First-principles data

- Ge (germanium), S_Ge, charge state 0, 1×10²⁰ defects per cm³: r²SCAN + T-matrix and Boltzmann transport (remark: this method missed its lab check; rough, as its electronic state depends on the k-points; sensitive to a small gap between the defect's levels) average phonon-defect scattering rate at 0.5 THz due to the mass difference only 0.0033 ns⁻¹, average phonon-defect scattering rate at 1 THz due to the mass difference only 0.056 ns⁻¹, average phonon-defect scattering rate at 1.5 THz due to the mass difference only 0.34 ns⁻¹, average phonon-defect scattering rate at 2 THz due to the mass difference only 2.2 ns⁻¹, average phonon-defect scattering rate at 3 THz due to the mass difference only 13 ns⁻¹, average phonon-defect scattering rate at 4 THz due to the mass difference only 13 ns⁻¹
- YAl3N4 (Cm, no. 8), Mo_Al, chemically ordered alloy, 2a site, 4 N neighbors, mean bond length 1.95 Å: G0W0@r²SCAN + r²SCAN relaxation energies (remark: less sure for a partly filled d or f shell; an unsure finite-size correction; the host's gap may be too narrow; not converged with the cell's size; not checked against measurements) trap level Et − Ev (2+/3+) 1.30 eV